formula	system	functional	remark	transition-state energy relative to the adsorbed state [eV]	ΔE‡ measured from the infinitely separated reactants [eV]	max(Ej − Ei) over all states i and later states j of the reaction path, including the desorbed state [eV]
hydroxyl-terminated β-Ga2O3(010), 5.8 terminal OH and 5.8 bridging OH per nm²	reaction O-H* + InMe2(dmp) → O-InMe(dmp)* + CH4 (first ligand exchange; dmp = 3-dimethylaminopropyl), 1.37 nm² cell	r2SCAN+rVV10	this method missed its lab check on barriers; a higher saddle may lie on the way; a lower path may exist	0.71	-0.24	0.71